Simulation summary

| compound | space group | theory | calculated bandgap energy [eV] | measured |
|---|---|---|---|---|
| Mg₃B₆C₈ | C222₁ | HSE | 1.19 | - |
| Cr6C | Pmmm | r²SCAN | 0.00 | - |
| B2S3 | C2 | HSE | 3.20 | B2S3 (phase not stated): band gap = 3.7 eV |
| Mg₂Ru₂O₇ | I4₁22 | HSE | 1.64 | - |
| MgB2C2 | Pnnm | HSE | 2.25 | - |
| Tl₂MoSe₄ | C2 | r²SCAN+rVV10 | 0.58 | - |
| BaBiSnF7 | Pca21 | r²SCAN | 4.43 | - |
| BeAl₂O₄ | P-3m1 | HSE | 8.37 | BeAl2O4 (Pnma): band gap = 9.0 eV (approximate value) |